Simulation summary

1. clean CoSi2(111) surface with Si–Co–Si trilayer termination, surface Co atom (bonded to H and 7 Si; 0.6 Å below the adsorbate-free surface's top heavy atom) beside reacted SiH3(NiPr2) (split into C6H16NSi (on Co and Si) and H (on Co and Si)), θ = 0.91 nm⁻²: r²SCAN+rVV10 (remark: other products may be lower) Co–H bond length 1.60 Å, length of the shortest cobalt–silicon bond 2.22 Å, longest Co-Si bond distance 2.37 Å
2. bare Co(0001), surface Co atom (bonded to H and 9 Co, and to 2 B of the adsorbate; level with the adsorbate-free surface's top heavy atom) beside reacted B2H6 (split into B2H5 (on Co) and H (on Co)), coverage 1.19 per nm²: r²SCAN+rVV10 (remark: other products may be lower) Co–H bond length 1.74 Å, Co-Co bond length (min) 2.41 Å, maximum Co–Co bond length 2.52 Å, Co–B bond length to the adsorbate 2.10 Å